formula & case & method & Bader charge of the reacting Cu atom at the transition state [e] & Bader charge of the reacting Ta atom at the transition state [e] & Bader charge of the reacting Cl atom at the transition state [e] \\
\hline
bare Cu(111) & reaction TaCl5 → TaCl4* + Cl* at a full inhibitor layer of butanethiol (bound by BuSH → C4H9S* + ½ H2; 6.1 per nm²), less one molecule per cell,, 1.48 nm² cell & r2SCAN+rVV10 & 0.13 & 2.25 & -0.60 \\